crystal & space group & system & method & remark & result \\
\hline
Mo$_2$O$_3$ (molybdenum(III) oxide) & R$\bar{3}$c & +1.5% [11$\bar{2}$0] uniaxial strain, lateral dimensions fixed & TASK & - & D(E) averaged from about 0.2 eV below to about 0.2 eV above E$_F$ 0.134 states/eV per atom \\
PtRu & P4/nmm & - & MS1 & - & D(E) averaged from about 0.2 eV below to about 0.2 eV above E$_F$ 0.816 states/eV per atom; mean magnitude of the group velocity on the Fermi surface 5.626 10⁵ m/s \\
Cu$_2$BeGeTe$_4$ & I$\bar{4}$2m & - & r2SCAN+rVV10 & - & D(E) averaged from about 0.2 eV below to about 0.2 eV above E$_F$ 0.105 states/eV per atom \\
La3CoAl3Si2 & P-62m & - & PBEsol & - & D(E) averaged from about 0.2 eV below to about 0.2 eV above E$_F$ 0.457 states/eV per atom; shear modulus (VRH average) 50.81 GPa; VRH Young's modulus 126.4 GPa; c$_{11}$ 122.8 GPa; c$_{12}$ 47.00 GPa; c$_{13}$ 64.81 GPa \\
SrPdP & P63/mmc & - & HSE03+SOC & - & D(E) averaged from about 0.2 eV below to about 0.2 eV above E$_F$ 0.384 states/eV per atom \\
HgZr$_2$Mg$_2$ & I4/mmm & - & OFR2 & - & D(E) averaged from about 0.2 eV below to about 0.2 eV above E$_F$ 0.895 states/eV per atom \\
Al$_2$Hg$_2$Sr & I4/mmm & - & HSE06 & - & D(E) averaged from about 0.2 eV below to about 0.2 eV above E$_F$ 0.314 states/eV per atom \\
Ir$_2$MoTi$_3$ & Cmmm & (001) biaxial strain, ε = +1% & PBEsol & - & D(E) averaged from about 0.2 eV below to about 0.2 eV above E$_F$ 0.402 states/eV per atom; strain energy per atom 3.062 meV/atom; half-trace of the in-plane stress tensor (compression negative) 3.569 GPa \\
SnY$_6$GeC$_2$ & Fm$\bar{3}$m & - & GAM & - & D(E) averaged from about 0.2 eV below to about 0.2 eV above E$_F$ 0.468 states/eV per atom \\
BaMg2Zn2 & Cmmm & - & PBEsol & doubtful & D(E) averaged from about 0.2 eV below to about 0.2 eV above E$_F$ 0.589 states/eV per atom \\
Y2PtGe & Amm2 & - & HSE06 & - & D(E) averaged from about 0.2 eV below to about 0.2 eV above E$_F$ 0.372 states/eV per atom; mean magnitude of the group velocity on the Fermi surface 4.791 10⁵ m/s \\
Ge$_3$S$_4$Te$_2$ & P3m1 & - & HSE06 & - & D(E) averaged from about 0.2 eV below to about 0.2 eV above E$_F$ 0.393 states/eV per atom \\
Ir$_2$YLaB$_2$N$_2$ & P4mm & - & LDA & - & D(E) averaged from about 0.2 eV below to about 0.2 eV above E$_F$ 0.226 states/eV per atom \\
GaZnHfMg & Pmmm & - & HSE06 & - & D(E) averaged from about 0.2 eV below to about 0.2 eV above E$_F$ 0.264 states/eV per atom; mean magnitude of the group velocity on the Fermi surface 7.485 10⁵ m/s \\
Cr$_3$Ta$_4$ & P6/mmm & - & HSE06 & - & D(E) averaged from about 0.2 eV below to about 0.2 eV above E$_F$ 0.521 states/eV per atom; shear modulus (VRH average) 83.25 GPa; VRH Young's modulus 223.9 GPa; c$_{11}$ 383.5 GPa; c$_{12}$ 216.2 GPa; c$_{13}$ 141.3 GPa \\
Eu$_2$O$_2$Se & P$\bar{3}$m1 & uniaxially strained by -1% along [11$\bar{2}$0] & r2SCAN & - & D(E) averaged from about 0.2 eV below to about 0.2 eV above E$_F$ 0.858 states/eV per atom; spin polarization near the Fermi level 93.64 %; maximum spin magnetic moment on a single atom 6.147 Bohr magnetons; strain energy per atom 0.658 meV/atom; axial stress under uniaxial loading (tensile positive) -1.120 GPa \\
Mn3Mo & Immm & -1.6% biaxial strain in the (001) plane & WC & - & D(E) averaged from about 0.2 eV below to about 0.2 eV above E$_F$ 1.364 states/eV per atom; mean magnitude of the group velocity on the Fermi surface 2.396 10⁵ m/s; spin polarization near the Fermi level 51.00 %; maximum spin magnetic moment on a single atom 1.535 Bohr magnetons \\
MoP$_2$ (molybdenum diphosphide) & C2/m & at 9 gigapascals & LDA & - & D(E) averaged from about 0.2 eV below to about 0.2 eV above E$_F$ 0.193 states/eV per atom \\
InBNAs & R3m & +3% shear strain between [1-100] and [0001] & r2SCAN & - & D(E) averaged from about 0.2 eV below to about 0.2 eV above E$_F$ 0.028 states/eV per atom; strain energy per atom 1.958 meV/atom; σ$_{shear}$ 1.388 GPa \\
hcp Au & P63/mmc & +0.5% uniaxial strain along [11-20] & PBEsol & - & D(E) averaged from about 0.2 eV below to about 0.2 eV above E$_F$ 0.298 states/eV per atom; mean magnitude of the group velocity on the Fermi surface 12.87 10⁵ m/s \\
RuMo$_3$ & Immm & - & HSE06 & - & D(E) averaged from about 0.2 eV below to about 0.2 eV above E$_F$ 0.670 states/eV per atom; mean magnitude of the group velocity on the Fermi surface 5.359 10⁵ m/s \\
SrPdCd & P-6m2 & - & BLYP & - & D(E) averaged from about 0.2 eV below to about 0.2 eV above E$_F$ 0.459 states/eV per atom \\
γ-Nb4N3 & I4/mmm & - & HISS & - & D(E) averaged from about 0.2 eV below to about 0.2 eV above E$_F$ 0.246 states/eV per atom \\
InNi$_3$Zn$_2$ & R$\bar{3}$m & - & r2SCAN+rVV10 & - & D(E) averaged from about 0.2 eV below to about 0.2 eV above E$_F$ 0.818 states/eV per atom \\
Zn$_2$AgMg & Cmmm & - & PBEsol+D3(BJ) & - & D(E) averaged from about 0.2 eV below to about 0.2 eV above E$_F$ 0.292 states/eV per atom; mean magnitude of the group velocity on the Fermi surface 10.59 10⁵ m/s \\
Zn$_2$Cu$_4$Y & I4/mmm & (001) biaxial strain, ε = +2.25% & HSE06 & - & D(E) averaged from about 0.2 eV below to about 0.2 eV above E$_F$ 0.397 states/eV per atom; strain energy per atom 9.393 meV/atom; half-trace of the in-plane stress tensor (compression negative) 4.121 GPa \\
WNb & Cmmm & at 10 gigapascals & OFR2 & - & D(E) averaged from about 0.2 eV below to about 0.2 eV above E$_F$ 0.577 states/eV per atom; mean magnitude of the group velocity on the Fermi surface 7.986 10⁵ m/s; Drude ħω_p (rms average over x, y and z) 8.365 eV; product of resistivity and electron mean free path, averaged over directions 6.560 10⁻¹⁶ Ω m² \\
CaC2-type lanthanum dicarbide & - & - & r2SCAN & - & D(E) averaged from about 0.2 eV below to about 0.2 eV above E$_F$ 0.325 states/eV per atom; mean magnitude of the group velocity on the Fermi surface 7.490 10⁵ m/s \\
In$_2$BP$_2$Sb & P3m1 & - & vdW-DF-cx & doubtful & D(E) averaged from about 0.2 eV below to about 0.2 eV above E$_F$ 0.203 states/eV per atom \\
SnTi$_3$ & Pm$\bar{3}$m & (001) biaxial strain, ε = -1.6% & PBEsol & - & D(E) averaged from about 0.2 eV below to about 0.2 eV above E$_F$ 1.408 states/eV per atom; mean magnitude of the group velocity on the Fermi surface 2.013 10⁵ m/s; strain energy per atom 1.319 meV/atom; half-trace of the in-plane stress tensor (compression negative) -0.772 GPa \\
AlCo$_2$Sc$_2$ & Immm & - & r2SCAN & - & D(E) averaged from about 0.2 eV below to about 0.2 eV above E$_F$ 0.780 states/eV per atom \\
Hf$_4$AsGaN$_2$ & P$\bar{6}$m2 & lattice parameters set to Hf$_4$AuGaN$_2$ values & OFR2 & - & D(E) averaged from about 0.2 eV below to about 0.2 eV above E$_F$ 0.364 states/eV per atom \\